r2SCAN run on orthorhombic aluminum chromium sulfide AlCrS₃ [Pnma] finished: rms displacement at 298 K (Al, a) = 0.103 Å, rms displacement at 298 K (Al, b) = 0.087 Å, rms displacement at 298 K (Al, c) = 0.099 Å, rms displacement at 298 K (Cr, a) = 0.088 Å, rms displacement at 298 K (Cr, b) = 0.077 Å, rms displacement at 298 K (Cr, c) = 0.084 Å
r2SCAN run on tetragonal Cu₂SrBaS₂F₂ [P4mm] finished: electronic permittivity = 5.01, ionic permittivity = 8.00, refractive index = 2.24, birefringence = 0.345, reflectance below the gap = 0.146, electronic polarisability = 19.5 Å³ per formula unit
r2SCAN run on tetragonal SrHCl [P4/nmm], at T = 300 K finished: lattice thermal conductivity within one 100 nm grain (a) = 3.9 W/(m K), lattice thermal conductivity within one 100 nm grain (b) = 3.9 W/(m K), lattice thermal conductivity within one 100 nm grain (c) = 2.6 W/(m K)
r2SCAN run on orthorhombic europium hafnium sulfide EuHfS₃ [Pnma] (remark: without LO-TO splitting) finished: highest zone-center phonon = 411 cm-1
r2SCAN+rVV10 run on La2ZnS4 [Pnma] finished: rms displacement at 298 K (S, a) = 0.116 Å, rms displacement at 298 K (S, b) = 0.116 Å, rms displacement at 298 K (S, c) = 0.111 Å
r2SCAN run on tetragonal ordered Ge₀.₅Si₀.₅S₂ [I4̄] finished: electron Frohlich coupling = 1.17, electron polaron binding = 51 meV, electron polaron mass = 1.2 m_e, hole Frohlich coupling = 1.33, hole polaron binding = 58 meV, hole polaron mass = 1.7 m_e
r2SCAN run on orthorhombic AlAsTe [Pca2₁] finished: vibrational free energy (50 K) = 32 meV/atom, vibrational free energy (100 K) = 28 meV/atom, vibrational free energy (200 K) = 9 meV/atom, vibrational free energy (298 K) = -20 meV/atom, vibrational free energy (600 K) = -153 meV/atom, vibrational free energy (1000 K) = -388 meV/atom
r2SCAN + spin-orbit coupling run on Ag2Ga2GeO6 [C2/m], electrons finished: Seebeck coefficient at 300 K (doping 1e+18 per cm³) = -380 μV/K, Seebeck coefficient at 300 K (doping 1e+19 per cm³) = -192 μV/K, Seebeck coefficient at 300 K (doping 1e+20 per cm³) = -58 μV/K
r2SCAN+rVV10 run on trigonal strontium manganese antimonide SrMn₂Sb₂ [P3̄m1], at T = 300 K finished: lattice thermal conductivity = 6.6 W/(m K), isotopically pure lattice thermal conductivity = 6.6 W/(m K), lattice thermal conductivity in 100 nm grains = 4.3 W/(m K), lattice thermal diffusivity = 4.6 mm²/s, isochoric heat capacity = 1.44 MJ/(m³ K), heat capacity weighted anharmonic linewidth percent of frequency = 0.92
r2SCAN run on olivine-type Mg₂SiSe₄ finished: rms displacement along one axis at 298 K (Mg) = 0.117 Å, rms displacement along one axis at 298 K (Si) = 0.091 Å, rms displacement along one axis at 298 K (Se) = 0.099 Å
r2SCAN+rVV10 run on orthorhombic potassium sodium aluminum arsenide K₂NaAlAs₂ [Ibam], at T = 300 K finished: frequency below which heat is carried in 100 nm grains (50%) = 59 cm-1, frequency below which heat is carried in 100 nm grains (90%) = 195 cm-1
r2SCAN + spin-orbit coupling run on Ba3Ga2Sb4 [C2/m] (remark: The undoped crystal's own electrons and holes change the coefficient by 10 μV/K or more up to 10²⁰ per cm³ at 300 K, up to 10²¹ at 600 K and up to 10²¹ at 900 K, and the second set's often at heavier doping and lower temperature too. Those values, of which some even have their sign reversed, hang on the overlap, and on giving electrons and holes the same relaxation time. r2SCAN can close a real gap. HSE06 gives these bands no gap) finished: undoped Seebeck coefficient (best conducting, 300 K) = -21 μV/K, undoped Seebeck coefficient (best conducting, 600 K) = -23 μV/K, undoped Seebeck coefficient (best conducting, 900 K) = -28 μV/K, undoped Seebeck coefficient (second, 300 K) = 18 μV/K, undoped Seebeck coefficient (second, 600 K) = 42 μV/K, undoped Seebeck coefficient (second, 900 K) = 57 μV/K